DFT results

## bis(hexafluoroacetylacetonato)palladium adsorbed on bare Cu(111), molecularly adsorbed at 0.67 per nm²
r2SCAN+rVV10 results
shortest Pd_ads–Cu_surf bond distance: 2.80 Å
shortest O_ads–Cu_surf bond distance: 2.06 Å
shortest C_ads–Cu_surf bond distance: 2.09 Å
largest change in carbon-oxygen bond length on adsorption: 0.114 Å
largest change in palladium-oxygen bond length on adsorption: 0.088 Å
largest C-C bond length change upon adsorption: 0.053 Å